Simulation summary

[r2SCAN meta-GGA] TiPd3 (space group P63/mmc, #194): width of the energy window where the principal components of Re ε differ in sign = 0.00 eV, metric chroma (C*) = 2, lightness index L* = 83, a* (redness/greenness) = 2, b* = -1, lowest of the three principal plasma energies = 2.71 eV